Computed values

crystal	case	functional	remark	off-normal tilt of the molecular chains [deg]
Al(111) (clean surface)	ordered monolayer of the phosphonic acid C8H19O3P (R-PO(OH)2 → RPO3* + H2, R = octyl), molecules packed at 3.63 per nm², 1 to a cell	rev-vdW-DF2	this kind of calculation missed its lab check; such tilts were far too large	48
Rh(111) (clean surface)	ordered monolayer of the thiol C11H24S (R-SH → RS* + ½ H2, R = undecyl), molecules packed at 5.36 per nm², 1 to a cell	rev-vdW-DF2	this kind of calculation missed its lab check; such tilts were far too large	2
Pt(111) (clean surface)	ordered monolayer of the thiol C11H25NS (R-SH → RS* + ½ H2, R = 11-aminoundecyl), molecules packed at 5 per nm², 1 to a cell	rev-vdW-DF2	this kind of calculation missed its lab check; such tilts were far too large	33
bare Au(111)	ordered monolayer of the carboxylic acid C7H5F9O2 (R-COOH → RCOO* + ½ H2, R = 1H,1H,2H,2H-perfluorohexyl), 3.43 molecules per nm², 1 per cell	rev-vdW-DF2	this kind of calculation missed its lab check; such tilts were far too large; without the herringbone reconstruction	40
bare tetragonal SrTiO3(001), SrO-ended	ordered monolayer of the phosphonic acid C12H27O3P (R-PO(OH)2 → RPO3H* + H*, R = dodecyl, H* on a surface anion), molecules packed at 3.3 per nm², 1 to a cell	rev-vdW-DF2	this kind of calculation missed its lab check; such tilts were far too large; protons moved, so the layer isn't quite the equation's product; includes a rearrangement of the surface	55
unmodified ZrN (100) surface	ordered monolayer of the carboxylic acid C13H26O2 (R-COOH → RCOO* + ½ H2, R = dodecyl), molecules packed at 3.18 per nm², 1 to a cell	rev-vdW-DF2	this kind of calculation missed its lab check; such tilts were far too large	53